Calculated properties

monoclinic ordered Zr0.5Ti0.5I2.5Br0.5 (space group Cm, #8) | DFT (LDA) | N(E) within ~0.4 eV of E_F 0.606 states/eV per atom | spin polarisation near the Fermi level 44.84 %
SrSnO3 (space group Cmcm), (110) surface, 9.2 Å film | AM05 (remark: doubtful: it includes the strain energy of another functional's geometry) | E_surf 1.12 J m⁻²
monoclinic CaF4Mg (space group C2/c, #15), (110) slab, 9.6 Å film | DFT (LDA) | ionization energy 7.73 eV
CoCuIn2 (space group P4/mmm), Zn substituting for Cu, 1 in 8 | DFT (r2SCAN) | unit-cell edge length a 3.231 Å | unit-cell parameter c 6.131 Å | average nearest-neighbor distance at the 14-coordinate dopant site 2.965 Å | relative variation of the volume per atom 1.005 %